Relaxed structures from a DFT study of the gas-phase ligand exchange SnHCl + BH3 → SnH2 + BH2Cl

They can include metastable forms and fragments. Learned potentials proposed many of the starting structures.

The reactants' complex (1 B, 1 Cl, 4 H and 1 Sn atoms, singlet), relaxed in ωB97X-D3(BJ):
7
pbc="F F F"
Sn -0.24 1.631 0.094
Cl 2.077 1.937 -0.222
H -0.167 -0.068 -1.019
B -0.408 -0.762 0.03
H -1.603 -0.82 0.196
H 0.121 -0.143 1.017
H 0.22 -1.776 -0.097
